The (100) surface of HfGeO4 (Cmmm) (6.5 Å film) was studied in GGA-PBE, where its ionization potential equals 8.1 eV. Within HSE06@PBE, ordered Mg₀.₅Zn₀.₅Se(112̄0) surface (P3m1) (d_slab = 4.1 Å) is found to have an ionization potential of 6.8 eV. cubic CdTe(110) surface (d_slab = 11.7 Å) was studied in HSE, where its ionization potential equals 5.8 eV. In experiments on the (110) surface of CdTe (F-43m), the ionisation energy is 5.78 eV ((110) face, photothreshold). A freestanding sheet of ordered Bi₂S₁.₅Te₁.₅ (C2/m) (N = 2 layers) was studied in PBE+D3(BJ), where its ionization potential equals 5.1 eV. Within GGA-PBEsol, hexagonal GeO₂(0001) surface (d_slab = 9.5 Å) is found to have an ionization potential of 8.3 eV. Within HSE06@PBE, anatase-type ZrO₂(001) surface (d_slab = 8.1 Å) is found to have an ionization potential of 7.2 eV. Within HSE06@PBE, zircon-type YAsO₄(110) surface (d_slab = 7.5 Å) is found to have an ionization potential of 8.9 eV. A freestanding sheet of ordered PtS₀.₅Se₁.₅ (Pm) (N = 2 layers) was studied in rev-vdW-DF2 (remark: doubtful), where its ionization potential equals 5.5 eV. Within PBE+D3, ordered Ga₀.₈Al₀.₂Sb(112̄0) surface (R3m) (d_slab = 4.3 Å) is found to have an ionization potential of 4.7 eV. CuPt-type In₀.₅Ga₀.₅As(112̄0) surface (d_slab = 8.3 Å) was studied in GGA-PBE, where its ionization potential equals 4.9 eV. C1 O4 Si1(010) surface (Cc) (d_slab = 11.7 Å) was studied in GGA-PBE, where its ionization potential equals 8.4 eV. Within HSE06@PBE, the (11-20) surface of Zn2STe (P3m1) (4.0 Å film) is found to have an ionization potential of 6.5 eV. ordered YSc₀.₅In₀.₅N₂(100) surface (I4̄m2) (d_slab = 4.8 Å) was studied in DFT-LDA, where its ionization potential equals 3.8 eV. Within GGA-PBEsol, the (11-20) surface of Y2CoAgBi2 (R3m) (9.3 Å film) is found to have an ionization potential of 3.7 eV. The (001) surface of GeSi3 (P2/m) (20.1 Å film, hydrogen-capped) was studied in r²SCAN, where its ionization potential equals 4.5 eV. The (110) surface of zinc-blende BP (F-43m) (19.2 Å film) was studied in GGA-PBE, where its ionization potential equals 5.5 eV. CsCl-type RbI(110) surface (d_slab = 9.2 Å) was studied in PBEsol+D3, where its ionization potential equals 4.7 eV. In the lab, RbI (Fm-3m) shows an ionisation energy of 7.12 eV (photoelectric threshold). Within WC, Nb1 O4 Y1(001) surface (P2/c) (d_slab = 10.5 Å) is found to have an ionization potential of 7.2 eV. Within PBE+D3(BJ), a slab model of the (110) surface of Mg1 O1 (approximately 8 Å thick) is found to have an ionization potential of 5.4 eV. A freestanding sheet of 2H-WTe₂ (1 layer thick) was studied in rev-vdW-DF2, where its ionization potential equals 4.9 eV. As1 Ca4 I2 P1(010) surface (C2/m) (d_slab = 8.7 Å) was studied in GGA-PBE, where its ionization potential equals 3.9 eV. Within GGA-PBE, ferroelectric LiNbO₃(112̄0) surface (R3c) (d_slab = 10.3 Å) is found to have an ionization potential of 7.0 eV. Within r²SCAN, ordered Mg₀.₂Zn₀.₈O(100) surface (C2/m) (d_slab = 4.3 Å) is found to have an ionization potential of 5.1 eV. Within r²SCAN, ordered CdSe₀.₅Te₀.₅(100) surface (Pmn2₁) (d_slab = 4.4 Å) is found to have an ionization potential of 6.0 eV. Within LAK, the (110) surface of NbNO (I41md) (9.7 Å film) is found to have an ionization potential of 6.6 eV. Al2 Ba1 P2(112̄0) surface (P6₃/mmc) (d_slab = 4.0 Å) was studied in GGA-PBE, where its ionization potential equals 3.2 eV. Within DFT-LDA, a freestanding sheet of ordered W₀.₅Mo₀.₅O₃ (Pm) (N = 2 layers) (remark: doubtful) is found to have an ionization potential of 8.0 eV. The (0001) surface of alpha-quartz SiO2 (P3221) (9.1 Å film) was studied in revPBE, where its ionization potential equals 8.2 eV. In experiments on SiO2 (amorphous), the ionisation energy is 9.4 eV. A freestanding sheet of ordered W₀.₅Mo₀.₅STe (Cm) (1 layer thick) was studied in vdW-DF-C09 (remark: doubtful), where its ionization potential equals 5.8 eV. Within DFT-LDA, β-Si₃N₄(0001) surface (d_slab = 4.4 Å) is found to have an ionization potential of 6.1 eV. Within PBE0@PBE, As2 Ga1 In2 P1(010) surface (Cm) (d_slab = 6.2 Å) is found to have an ionization potential of 5.8 eV. Within r²SCAN, the (11-20) surface of α-LiAlO2 (R-3m) (11.2 Å film) is found to have an ionization potential of 6.1 eV.